Computed values

With MACE-MPA-0 (machine-learned potential), we obtain for the point defect In_Mn in a sheet of HMnCl3 (1 in every 6 substituted) (remark: not the ground state) a ΔE_sub of 0.69 eV. With MACE-MPA-0+D3(BJ) (machine-learned potential), we obtain for O substituting for Se (site 3 of 3) in MgCu2SiSe4 in Pmn21 (1 in 16) a ΔE_sub of -2.10 eV. With r2SCAN+D4, we obtain for the point defect Cl_As in chalcopyrite cadmium silicon arsenide in I-42d (1 in every 16 substituted) a ΔE_sub of 0.51 eV. Calculations on the point defect Cu_Cd in ordered Cd0.2Zn0.8O in I-4m2 (1 in every 5 substituted) with r2SCAN (remark: doubtful: the run may have ended in a false, metastable or unconverged electronic or spin state) yield a ΔE_sub of 1.61 eV. With PBEsol, we obtain for the point defect Ta_Zr (next to 8 In and 4 Zr) in Zr4AuIn3 in P4/mmm (1 in every 16 substituted) (remark: doubtful) a ΔE_sub of 1.32 eV. Calculations on the point defect Zn_Al (site 1 of 2) in ScInAl2N4 in Pmm2 (1 in every 8 substituted) with LDA (remark: doubtful: it includes the strain energy of another functional's geometry) yield a ΔE_sub of 3.80 eV. With r2SCAN, we obtain for the point defect Se_O in delafossite copper indium oxide (1 in every 14 substituted) a ΔE_sub of 3.34 eV. With HSE06, we obtain for the point defect Cd_Lu in M'-lutetium tantalate (1 in every 4 substituted) (remark: doubtful: it includes the strain energy of another functional's geometry) a ΔE_sub of 9.38 eV. With r2SCAN, we obtain for the point defect In_Zn in copper zinc silicon sulfide in Pmn21 (1 in every 4 substituted) a ΔE_sub of 1.69 eV. With BLYP, we obtain for Pt substituting for Pd in Ba8Pd3Cu in R-3m (1 in 6) (remark: doubtful: it includes the strain energy of another functional's geometry) a ΔE_sub of -0.69 eV. Calculations on the point defect Sn_In in Mg2TiRh4In in P4/mmm (1 in every 4 substituted) with MACE-MPA-0 (machine-learned potential) yield a ΔE_sub of -0.38 eV. Calculations on the point defect Nb_In in D019 Ti3In in P63/mmc (1 in every 6 substituted) with r2SCAN+SOC yield a ΔE_sub of 1.28 eV. Calculations on Ni substituting for Pd (site 3 of 3) in vysotskite (PdS) in P42/m (1 in 16) with vdW-DF (remark: doubtful: it includes the strain energy of another functional's geometry) yield a ΔE_sub of 0.17 eV. With PET-OMat-S (machine-learned potential), we obtain for Zr substituting for Cu in BaCu2O2 in I41/amd (1 in 12) a ΔE_sub of -0.04 eV. Calculations on the point defect Lu_Sr in melilite-type strontium magnesium disilicate (1 in every 8 substituted) with rVV10 (remark: doubtful: it includes the strain energy of another functional's geometry) yield a ΔE_sub of 1.90 eV. With r2SCAN, we obtain for the point defect Co_Cu in Ni2CuIn2 in P-3m1 (1 in every 6 substituted) a ΔE_sub of 0.21 eV. With BEEF-vdW, we obtain for the point defect Li_Sb (site 2 of 3) in SbTe in P-3m1 (1 in every 24 substituted) (remark: doubtful: it includes the strain energy of another functional's geometry) a ΔE_sub of -1.00 eV. Calculations on the point defect Bi_P in wurtzite-derived Mg2PN3 (1 in every 8 substituted) with mBEEF (remark: doubtful: it includes the strain energy of another functional's geometry) yield a ΔE_sub of 7.25 eV. Calculations on the point defect Pd_Ni in Co2NiAg in P4/mmm (1 in every 8 substituted) with BEEF-vdW (remark: doubtful: it includes the strain energy of another functional's geometry) yield a ΔE_sub of -0.08 eV. Calculations on the point defect Nb_Ti in Ti2VMo2 in R-3m (1 in every 14 substituted) with HSE06 yield a ΔE_sub of -0.02 eV. Calculations on the point defect Ni_Pt (site 1 of 4) in La3YPt8 in Cm (1 in every 24 substituted) with HSE06 yield a ΔE_sub of 1.11 eV. With LDA, we obtain for the point defect Ru_Ga in rock salt gallium nitride in Fm-3m (1 in every 16 substituted) (remark: doubtful: it includes the strain energy of another functional's geometry) a ΔE_sub of 2.27 eV. Calculations on Nb substituting for Si in fluorite-type CoSi2 in Fm-3m (1 in 16) with PBEsol yield a ΔE_sub of 0.75 eV. Calculations on the point defect Cd_Al (site 2 of 7) in Al7P3As4 in R3m (1 in every 21 substituted) with PET-OMat-S (machine-learned potential) yield a ΔE_sub of 1.36 eV. Calculations on the point defect Bi_S in PtRh2S4 in I41/amd (1 in every 16 substituted) with SevenNet-l3i5 (machine-learned potential) (remark: doubtful) yield a ΔE_sub of 0.80 eV. With N12, we obtain for the point defect K_Ca in CaGe2O5 in Pbam (1 in every 4 substituted) (remark: doubtful: it includes the strain energy of another functional's geometry) a ΔE_sub of 5.99 eV. With PET-OMat-S+D3(BJ) (machine-learned potential), we obtain for Cl substituting for S (next to 4 Ag and 2 Y) in CaYAgS3 in C2/m (1 in 18) a ΔE_sub of -0.09 eV. With r2SCAN, we obtain for the point defect Au_Ag in AgCu2 in Fd-3m (1 in every 8 substituted) a ΔE_sub of -0.23 eV. With r2SCAN+D3(BJ), we obtain for Sn substituting for Mg (next to 3 Mg, 1 Pd and 3 Rh) in Mg6Rh2Pd in P-3m1 (1 in 24) a ΔE_sub of -0.30 eV. Calculations on the point defect C_O (4-fold site) in orthorhombic magnesium metasilicate perovskite (1 in every 24 substituted) with HSE06 yield a ΔE_sub of 8.95 eV. With LDA, we obtain for the point defect As_Ge (site 4 of 6) in ordered Ge0.75Si0.25 in P21/m (1 in every 24 substituted) (remark: doubtful: it includes the strain energy of another functional's geometry) a ΔE_sub of 0.39 eV. Calculations on the point defect Sn_As in BaZrAs2O8 in C2/m (1 in every 8 substituted) with BEEF-vdW (remark: doubtful: it includes the strain energy of another functional's geometry) yield a ΔE_sub of 2.02 eV.